NaGaTe2 (I-42d) by r²SCAN+rVV10 => density ρ 4.39 g/cc, energy above the lowest-energy combination of other phases 19 meV per atom, cohesive energy E_c 2.98 eV atom⁻¹
B2 MgAu (Pm-3m) by r²SCAN, from the optical spectrum => plasma frequency ω_p of the free electrons 9.00 eV